DFT results

With PBE, we obtain for TaMo2 [I4/mmm, no. 139] a D(E) averaged from about 0.2 eV below to about 0.2 eV above E_F of 0.435 states/eV per atom and an average electron speed at the Fermi level of 7.656 10⁵ m/s.
With PW91, we obtain for Ag2InSbO5 [P4mm, no. 99] a D(E) averaged from about 0.2 eV below to about 0.2 eV above E_F of 0.588 states/eV per atom.
With PBEsol, we obtain for ThAu [Cmcm, no. 63] a D(E) averaged from about 0.2 eV below to about 0.2 eV above E_F of 1.066 states/eV per atom and an average electron speed at the Fermi level of 3.294 10⁵ m/s.
Calculations on Pt2CuAl [P4/mmm, no. 123] (+1% biaxial strain in the (100) plane) with r²SCAN yield a D(E) averaged from about 0.2 eV below to about 0.2 eV above E_F of 0.203 states/eV per atom and an average electron speed at the Fermi level of 6.089 10⁵ m/s.
With r2SCAN+rVV10, we obtain for C15b ZrCu5 a D(E) averaged from about 0.2 eV below to about 0.2 eV above E_F of 0.533 states/eV per atom.
With r²SCAN, we obtain for NbWC [P3m1, no. 156] (+0.5% uniaxial strain along [11-20]) a D(E) averaged from about 0.2 eV below to about 0.2 eV above E_F of 0.344 states/eV per atom and an average electron speed at the Fermi level of 6.632 10⁵ m/s.
Calculations on Si5C2Ge3 [I-4m2, no. 119] (+1% biaxial strain in the (001) plane) with PBEsol yield a D(E) averaged from about 0.2 eV below to about 0.2 eV above E_F of 0.127 states/eV per atom.
With PBE, we obtain for Au3In2 [P-3m1] (+1% biaxial strain in the (0001) plane) a D(E) averaged from about 0.2 eV below to about 0.2 eV above E_F of 0.295 states/eV per atom, a strain energy per atom of 1.913 meV/atom and an average in-plane stress (tensile positive) of 1.396 GPa.
Calculations on a nanosheet of HfZrSe2Te2 (+3% uniaxial strain along a shortest lattice vector) with PBEsol (remark: doubtful) yield a D(E) averaged from about 0.2 eV below to about 0.2 eV above E_F of 0.114 states/eV per atom.
With LDA, we obtain for TiNbSi2 [Pmmm, no. 47] (+3% uniaxial strain along [010]) a D(E) averaged from about 0.2 eV below to about 0.2 eV above E_F of 0.611 states/eV per atom, an average electron speed at the Fermi level of 4.398 10⁵ m/s, a strain energy per atom of 4.816 meV/atom and an axial stress under uniaxial loading (tensile positive) of 3.180 GPa.
With LDA, we obtain for Co2Si [P63/mmc] (at 6 GPa) a D(E) averaged from about 0.2 eV below to about 0.2 eV above E_F of 0.867 states/eV per atom.
With TPSS, we obtain for CuPSe2 [R3m, no. 160] (remark: doubtful) a D(E) averaged from about 0.2 eV below to about 0.2 eV above E_F of 0.096 states/eV per atom.
With PBEsol+D3(BJ), we obtain for CuBiNF [P3m1] a D(E) averaged from about 0.2 eV below to about 0.2 eV above E_F of 0.632 states/eV per atom and an average electron speed at the Fermi level of 4.059 10⁵ m/s.
Calculations on Li2TaTe2 [P-4m2, no. 115] (on the lattice of Li2VTe2) with WC yield a D(E) averaged from about 0.2 eV below to about 0.2 eV above E_F of 1.225 states/eV per atom.
Calculations on AuCuAl4 [I422, no. 97] (+2% uniaxial strain along [001]) with PBE yield a D(E) averaged from about 0.2 eV below to about 0.2 eV above E_F of 0.354 states/eV per atom.
With PBEsol, we obtain for YMo4N5 [P4/mmm, no. 123] (+3% uniaxial strain along [001]) a D(E) averaged from about 0.2 eV below to about 0.2 eV above E_F of 0.761 states/eV per atom, a strain energy per atom of 9.998 meV/atom and an axial stress under uniaxial loading (tensile positive) of 6.157 GPa.
Calculations on CaCuS2 [P4/mmm, no. 123] with PBE yield a D(E) averaged from about 0.2 eV below to about 0.2 eV above E_F of 0.271 states/eV per atom, an average electron speed at the Fermi level of 6.791 10⁵ m/s, a directionally averaged bare plasma frequency of 4.369 eV, a Drude plasma frequency for light polarized in the basal plane of 5.332 eV, a ħω_p,c of 0.636 eV and a ρ_0λ averaged over transport directions of 20.61 10⁻¹⁶ Ω m².
With PBEsol, we obtain for a sheet of MnPTe3 (-3% biaxial strain in its plane) a D(E) averaged from about 0.2 eV below to about 0.2 eV above E_F of 0.695 states/eV per atom, a spin polarization near E_F of -42.36 % and a largest single-site spin moment (m_max) of 1.751 μ_B.
Calculations on Mo3Ru5 [Pmm2] (-1.5% biaxial strain in the (001) plane) with PBE yield a D(E) averaged from about 0.2 eV below to about 0.2 eV above E_F of 1.039 states/eV per atom, a strain energy per atom of 11.14 meV/atom and an average in-plane stress (tensile positive) of -8.098 GPa.
With PBE, we obtain for TiTaSi4 [F222, no. 22] (-0.8% uniaxial strain along [100]) a D(E) averaged from about 0.2 eV below to about 0.2 eV above E_F of 0.268 states/eV per atom, a strain energy per atom of 1.079 meV/atom and an axial stress under uniaxial loading (tensile positive) of -2.774 GPa.
Calculations on CoPt3Si4 [Pm, no. 6] with LDA yield a D(E) averaged from about 0.2 eV below to about 0.2 eV above E_F of 0.276 states/eV per atom.
Calculations on SrZrZn4Sb4 [P2/m, no. 10] (+3% biaxial strain in the (001) plane) with PBEsol yield a D(E) averaged from about 0.2 eV below to about 0.2 eV above E_F of 0.516 states/eV per atom.
Calculations on MoPAs [Cm, no. 8] (+2.4% uniaxial strain along [100], other dimensions held) with r²SCAN yield a D(E) averaged from about 0.2 eV below to about 0.2 eV above E_F of 0.281 states/eV per atom, a strain energy per atom of 9.390 meV/atom and an axial stress under uniaxial loading (tensile positive) of 7.715 GPa.
With optB88-vdW, we obtain for SrZn2N2 [P2/m] (-1.6% uniaxial strain along [100]) a D(E) averaged from about 0.2 eV below to about 0.2 eV above E_F of 0.211 states/eV per atom, a strain energy per atom of 1.156 meV/atom and an axial stress under uniaxial loading (tensile positive) of -1.515 GPa.